According to one-shot HSE06 on r2SCAN+rVV10 orbitals and geometries, a free-standing (112) film of 8 cation layers cut from tetragonal (P42/nmc) ZrO2 (indexed on a 3.6 × 3.6 × 5.2 Å cell, at +3% biaxial strain, bare) (remark: this method missed its lab check; it may have no barrier to the lower form; only metastable; the k-mesh can miss a band edge) has an ionisation energy (from the bulk band edge, mean of both faces) of 6.80 eV.

According to r2SCAN+rVV10, a free-standing (010) film of 6 cation layers cut from monoclinic (P21/c) HfO2 (with 1 NH3 taken up on each face per 26 Å² cell) (remark: the same calculation in HSE06 missed its lab check; sensitive to the arrangement of H; the k-mesh can miss a band edge) has an ionisation energy (from the bulk band edge, mean of both faces) of 6.66 eV.

At the one-shot HSE06 on r2SCAN+rVV10 orbitals and geometries level, a freestanding (001)-oriented monoclinic Hf$_{0.5}$Zr$_{0.5}$O$_{2}$ (P21/c) thin film with a thickness of 2 cation layers (alternating Hf/Zr atomic layers, clean surfaces) (remark: this method missed its lab check; it may have no barrier to the lower form; only metastable; the k-mesh can miss a band edge) shows an ionisation energy (from the bulk band edge, face with the higher vacuum level) of 8.12 eV and an ionisation energy (from the bulk band edge, face with the lower vacuum level) of 8.03 eV.